isolated neutral Zr–Tl diatomic system, energetically lowest electronic state obtained; scalar-relativistic r2SCAN; energy gap between the two lowest electronic configurations found at 2.6 Å 0.33 eV
free pair of neutral calcium atoms, energetically lowest electronic state obtained; scalar-relativistic r2SCAN; energy gap between the two lowest electronic configurations found at 0.5 Å 0.09 eV; energy gap between the two lowest electronic configurations found at 0.6 Å 0.72 eV; energy gap between the two lowest electronic configurations found at 0.7 Å 0.84 eV; energy gap between the two lowest electronic configurations found at 0.8 Å 0.53 eV; energy gap between the two lowest electronic configurations found at 1 Å 0.51 eV; energy gap between the two lowest electronic configurations found at 1.1 Å 0.26 eV
isolated neutral N–Os diatomic system, energetically lowest electronic state obtained; scalar-relativistic r2SCAN; energy gap between the two lowest electronic configurations found at 0.2 Å 0.39 eV; energy gap between the two lowest electronic configurations found at 0.25 Å 0.37 eV; energy gap between the two lowest electronic configurations found at 0.3 Å 0.78 eV; energy gap between the two lowest electronic configurations found at 0.45 Å 1 eV; energy gap between the two lowest electronic configurations found at 0.5 Å 0.79 eV; energy gap between the two lowest electronic configurations found at 0.6 Å 0.81 eV
isolated neutral Fe–La diatomic system, energetically lowest electronic state obtained; scalar-relativistic r2SCAN; energy gap between the two lowest electronic configurations found at 1.8 Å 0.26 eV; energy gap between the two lowest electronic configurations found at 2 Å 0.81 eV
free pair of neutral nickel atoms, energetically lowest electronic state obtained; scalar-relativistic r2SCAN; energy gap between the two lowest electronic configurations found at 0.9 Å 0.15 eV; energy gap between the two lowest electronic configurations found at 1 Å 0.26 eV; energy gap between the two lowest electronic configurations found at 1.1 Å 0.08 eV; energy gap between the two lowest electronic configurations found at 1.3 Å 0.11 eV; energy gap between the two lowest electronic configurations found at 1.4 Å 0.31 eV; energy gap between the two lowest electronic configurations found at 1.5 Å 0.14 eV
isolated neutral Ar–Cr diatomic system, energetically lowest electronic state obtained; scalar-relativistic r2SCAN; energy gap between the two lowest electronic configurations found at 0.35 Å 0.62 eV; energy gap between the two lowest electronic configurations found at 0.4 Å 0.93 eV; energy gap between the two lowest electronic configurations found at 0.7 Å 0.50 eV; energy gap between the two lowest electronic configurations found at 0.9 Å 0.28 eV; energy gap between the two lowest electronic configurations found at 1 Å 0.73 eV; energy gap between the two lowest electronic configurations found at 1.5 Å 0.77 eV
isolated neutral Mo–Pd diatomic system, energetically lowest electronic state obtained; scalar-relativistic r2SCAN; energy gap between the two lowest electronic configurations found at 1.3 Å 0.31 eV; energy gap between the two lowest electronic configurations found at 1.4 Å 0.48 eV; energy gap between the two lowest electronic configurations found at 1.5 Å 0.43 eV; energy gap between the two lowest electronic configurations found at 1.6 Å 0.07 eV; energy gap between the two lowest electronic configurations found at 1.8 Å 0.08 eV; energy gap between the two lowest electronic configurations found at 2 Å 0.18 eV
an isolated pair of neutral Ni and Pb atoms, lowest electronic state found; scalar-relativistic r2SCAN; energy gap between the two lowest electronic configurations found at 0.35 Å 0.86 eV; energy gap between the two lowest electronic configurations found at 0.9 Å 0.05 eV; energy gap between the two lowest electronic configurations found at 1 Å 0.23 eV; energy gap between the two lowest electronic configurations found at 1.3 Å 0.62 eV; energy gap between the two lowest electronic configurations found at 1.4 Å 0.07 eV; energy gap between the two lowest electronic configurations found at 1.5 Å 0.20 eV
an isolated pair of neutral P and Rh atoms, lowest electronic state found; scalar-relativistic r2SCAN; energy gap between the two lowest electronic configurations found at 0.6 Å 0.69 eV; energy gap between the two lowest electronic configurations found at 0.7 Å 0.02 eV; energy gap between the two lowest electronic configurations found at 0.8 Å 0.26 eV; energy gap between the two lowest electronic configurations found at 1 Å 0.60 eV; energy gap between the two lowest electronic configurations found at 1.1 Å 0.06 eV; energy gap between the two lowest electronic configurations found at 1.2 Å 0.44 eV
isolated neutral Xe–Re diatomic system, energetically lowest electronic state obtained; scalar-relativistic r2SCAN; energy gap between the two lowest electronic configurations found at 2.6 Å 0.61 eV; energy gap between the two lowest electronic configurations found at 2.8 Å 0.72 eV; energy gap between the two lowest electronic configurations found at 3 Å 0.83 eV; energy gap between the two lowest electronic configurations found at 3.25 Å 0.95 eV
isolated neutral Zr–Lu diatomic system, energetically lowest electronic state obtained; scalar-relativistic r2SCAN; energy gap between the two lowest electronic configurations found at 0.35 Å 0.48 eV; energy gap between the two lowest electronic configurations found at 0.45 Å 0.79 eV; energy gap between the two lowest electronic configurations found at 0.5 Å 0.80 eV; energy gap between the two lowest electronic configurations found at 0.6 Å 0.21 eV; energy gap between the two lowest electronic configurations found at 0.7 Å 0.71 eV; energy gap between the two lowest electronic configurations found at 0.8 Å 0.16 eV
isolated neutral Ca–Xe diatomic system, energetically lowest electronic state obtained; scalar-relativistic r2SCAN; energy gap between the two lowest electronic configurations found at 0.3 Å 0.80 eV; energy gap between the two lowest electronic configurations found at 0.45 Å 0.83 eV; energy gap between the two lowest electronic configurations found at 1 Å 0.08 eV; energy gap between the two lowest electronic configurations found at 1.1 Å 0.56 eV; energy gap between the two lowest electronic configurations found at 1.2 Å 0.12 eV; energy gap between the two lowest electronic configurations found at 1.3 Å 0.19 eV